Calculated properties

At the HSE06 level, the (110) surface of FePtCu2 in P4mm (7.6 Å film) shows a density of electronic states g(E) within roughly 0.2 eV on either side of the Fermi level of 0.330 states/eV per atom, a spin polarization P close to the Fermi level of -35.35 % and a highest spin magnetic moment among all atomic sites of 3.467 μB.

At the LDA level, In₂GaAsSb₂ in F222 shows a density of electronic states g(E) within roughly 0.4 eV on either side of the Fermi level of 0.427 states/eV per atom.

At the PBEsol level, the (0 1 0) surface of ordered ScSe₀.₈S₀.₂ in Immm (t_film = 8.0 Å) shows a work function Φ of 3.01 eV.

At the optB88-vdW level, a (100) film of BaNi2Si (about 10 Å thick, with Sr for the outermost Ba) shows a work function Φ of 3.40 eV.

At the HSE06 level, the (1 0 0) surface of FeCoPt₂ in I4/mmm (t_film = 9.4 Å) shows a density of electronic states g(E) within roughly 0.2 eV on either side of the Fermi level of 0.339 states/eV per atom, a spin polarization P close to the Fermi level of -35.43 % and a highest spin magnetic moment among all atomic sites of 3.647 μB.

At the r2SCAN+D3(BJ) level, a freestanding sheet of HfTiSnS₆ in Cm (2L) (remark: doubtful) shows a CBM depth below vacuum of 5.80 eV.

At the PBEsol level, the neutral hafnium self-interstitial in Hf₆PdAs₂ in P31m (simulation box of 27 atoms) shows a density of electronic states g(E) within roughly 0.4 eV on either side of the Fermi level of 0.688 states/eV per atom.

At the r2SCAN level, the (11-20) surface of Y₃C in R-3m (t_film = 5.3 Å) shows a density of electronic states g(E) within roughly 0.2 eV on either side of the Fermi level of 1.242 states/eV per atom.

At the GW (G0W0 from HSE06) level, Sr₃Ta₂O₈ in R-3m shows a calculated band-gap energy of 6.37 eV.

At the r2SCAN level, cadmium incorporated on the aluminum sublattice (next to 5 Al, 8 Cu and 1 Zr) in ZrCu₇Al₅ in Cm (substituted fraction x = 1/10) shows a cell parameter a of 9.862 Å, a length of lattice vector b of 8.541 Å, a lattice parameter c of 4.885 Å, a mean dopant-site bond length (CN = 14) of 2.832 Å and a volume change per atom of 1.451 %.

At the r2SCAN+rVV10 level, CoPdNi in C2/m shows a density of electronic states g(E) within roughly 0.2 eV on either side of the Fermi level of 0.779 states/eV per atom, a spin polarization P close to the Fermi level of -67.19 % and a highest spin magnetic moment among all atomic sites of 2.121 μB.

According to HSE06, aluminum incorporated on the cobalt sublattice (next to 4 B, 2 Co and 9 Fe) in Fe₃Co₄NiB₄ in Amm2 (substituted fraction x = 1/12) (remark: doubtful: the cell isn't fully relaxed) has a substitution energy E_sub of 0.39 eV.

At the HSE06 level, the (100) surface of Ag2HgSiSe4 in I-42m (11.7 Å film) shows a surface formation energy of 0.35 J m⁻².

At the r2SCAN level, CsKZnSn in Amm2 shows a cell parameter a of 6.765 Å, a length of lattice vector b of 11.58 Å and a lattice parameter c of 8.254 Å.

According to HSE06+D3, a sheet of Zr2TiSe6 in P-31m (2 layers) has a calculated min. direct gap of 1.358 eV.

At the r2SCAN+SOC level, a neutral Zr vacancy (site 2 of 5) in HfZr12Al3 in P4/mmm (32-atom cell, from the pure elements) shows a formation energy of 1.99 eV.